Within ωB97X-D3(BJ), gaseous TaHF3⁻ (singlet, anion of: trifluorohydridotantalum) is found to have a Hirshfeld atomic charge of Ta of 0.15 e, a Hirshfeld atomic charge of H of -0.23 e, a lowest Hirshfeld (stockholder) charge at any one fluorine centre of -0.32 e and a Hirshfeld charge of the most positive fluorine atom of -0.30 e. Within ωB97X-D3(BJ), gaseous TaH2F⁻ (quartet, anion of: fluorodihydridotantalum) (remark: a ground state's spin is unsure) is found to have a Hirshfeld atomic charge of Ta of -0.19 e, a Hirshfeld atomic charge of each H of -0.24 e, a Hirshfeld atomic charge of F of -0.32 e, a net Hirshfeld spin population at the Ta site of 2.82, an unpaired spin population on each hydrogen from Hirshfeld analysis of 0.07 and a net Hirshfeld spin population at the F site of 0.04. gaseous Ta(SH)2⁺ (singlet, rearranged, cation of: bis(sulfanyl)tantalum) was studied in ωB97X-D3(BJ), where its Hirshfeld atomic charge of Ta equals 0.88 e. Within ωB97X-D3(BJ), gaseous Ta(SiH3)Cl4 (name: tetrachloro(silyl)tantalum) is found to have a Hirshfeld atomic charge of Ta of 0.51 e, a Hirshfeld charge on SiH3 of -0.06 e, a lowest Hirshfeld (stockholder) charge at any one chlorine centre of -0.12 e and a Hirshfeld charge of the most positive chlorine atom of -0.10 e. gaseous TaF3(NH2) (name: amidotrifluorotantalum) was studied in ωB97X-D3(BJ), where its Hirshfeld atomic charge of Ta equals 0.82 e, its Hirshfeld atomic charge of each F equals -0.25 e, its net Hirshfeld charge on the amido (NH2) group equals -0.09 e, its net Hirshfeld spin population at the Ta site equals 0.85, its unpaired spin population on each fluorine from Hirshfeld analysis equals 0.03 and its amido ligand spin population (Hirshfeld) equals 0.05. gaseous TaCl4(NHMe) (name: tetrachloro(methylamido)tantalum) was studied in ωB97X-D3(BJ), where its Hirshfeld atomic charge of Ta equals 0.64 e, its lowest Hirshfeld (stockholder) charge at any one chlorine centre equals -0.18 e, its Hirshfeld charge of the most positive chlorine atom equals -0.14 e and its Hirshfeld charge on the methylamido ligand equals -0.03 e. gaseous TaCl4(OH)⁻ (doublet, anion of: tetrachloro(hydroxo)tantalum) was studied in ωB97X-D3(BJ), where its Hirshfeld atomic charge of Ta equals 0.46 e, its lowest Hirshfeld (stockholder) charge at any one chlorine centre equals -0.37 e, its Hirshfeld charge of the most positive chlorine atom equals -0.28 e, its Hirshfeld charge of the hydroxo ligand equals -0.19 e, its net Hirshfeld spin population at the Ta site equals 0.78 and its least positive Hirshfeld spin population of any chlorine atom equals 0.05. Within ωB97X-D3(BJ), gaseous TaH2F3⁺ (doublet, rearranged, cation of: trifluorodihydridotantalum) is found to have a Hirshfeld atomic charge of Ta of 1.18 e, a lowest Hirshfeld (stockholder) charge at any one hydrogen centre of 0.08 e, a Hirshfeld charge of the most positive hydrogen atom of 0.10 e, a Hirshfeld atomic charge of each F of -0.11 e, a net Hirshfeld spin population at the Ta site of 0.91 and a least positive Hirshfeld spin population of any hydrogen atom of 0.02. Within ωB97X-D3(BJ), gaseous TaF5(py)⁺ (doublet, cation of: pentafluoro(pyridine)tantalum) is found to have a Hirshfeld atomic charge of Ta of 0.92 e, a lowest Hirshfeld (stockholder) charge at any one fluorine centre of -0.23 e, a Hirshfeld charge of the most positive fluorine atom of -0.16 e, a Hirshfeld charge on the pyridine ligand of 1.15 e, a net Hirshfeld spin population at the Ta site of 0.00 and an unpaired spin population on each fluorine from Hirshfeld analysis of 0.00. Within ωB97X-D3(BJ), gaseous TaClBr⁻ (triplet, anion of: bromochlorotantalum) (remark: a ground state's spin is unsure) is found to have a Hirshfeld atomic charge of Ta of -0.33 e, a Hirshfeld atomic charge of Cl of -0.33 e, a Hirshfeld atomic charge of Br of -0.34 e, a net Hirshfeld spin population at the Ta site of 1.97, a net Hirshfeld spin population at the Cl site of 0.02 and a net Hirshfeld spin population at the Br site of 0.02. gaseous TaHF⁺ (triplet, cation of: fluorohydridotantalum) was studied in ωB97X-D3(BJ), where its Hirshfeld atomic charge of Ta equals 1.14 e, its Hirshfeld atomic charge of H equals -0.05 e, its Hirshfeld atomic charge of F equals -0.09 e, its net Hirshfeld spin population at the Ta site equals 1.98, its net Hirshfeld spin population at the H site equals 0.01 and its net Hirshfeld spin population at the F site equals 0.01. Within ωB97X-D3(BJ), gaseous TaCl5(PMe3) (name: pentachloro(trimethylphosphine)tantalum) is found to have a Hirshfeld atomic charge of Ta of 0.50 e, a lowest Hirshfeld (stockholder) charge at any one chlorine centre of -0.17 e, a Hirshfeld charge of the most positive chlorine atom of -0.14 e and a Hirshfeld charge on the trimethylphosphine ligand of 0.30 e. gaseous Ta(NH2)5 (name: pentaamidotantalum) was studied in ωB97X-D3(BJ), where its Hirshfeld atomic charge of Ta equals 0.74 e, its lowest net charge (Hirshfeld) on an individual amido ligand equals -0.16 e and its highest sum of Hirshfeld atomic charges within one amido ligand equals -0.13 e. Within ωB97X-D3(BJ), gaseous TaI5⁺ (doublet, rearranged, cation of: tantalum pentaiodide) is found to have a Hirshfeld atomic charge of Ta of 0.33 e, a lowest Hirshfeld (stockholder) charge at any one iodine centre of 0.08 e, a Hirshfeld charge of the most positive iodine atom of 0.17 e, a net Hirshfeld spin population at the Ta site of 0.02, a least positive Hirshfeld spin population of any iodine atom of 0.00 and a maximum Hirshfeld N$_{α}$ − N$_{β}$ on one I atom of 0.49. gaseous Ta(NtBu)F2⁻ (singlet, anion of: (tert-butylimido)difluorotantalum) was studied in ωB97X-D3(BJ), where its Hirshfeld atomic charge of Ta equals 0.15 e, its NtBu Hirshfeld charge equals -0.53 e and its Hirshfeld atomic charge of each F equals -0.31 e. Within ωB97X-D3(BJ), gaseous TaCl3(OH) (name: trichloro(hydroxo)tantalum) is found to have a Hirshfeld atomic charge of Ta of 0.60 e, a Hirshfeld atomic charge of each Cl of -0.17 e, a Hirshfeld charge of the hydroxo ligand of -0.11 e, a net Hirshfeld spin population at the Ta site of 0.80, an unpaired spin population on each chlorine from Hirshfeld analysis of 0.05 and a Hirshfeld ρ$_{s}$(OH ligand) of 0.03.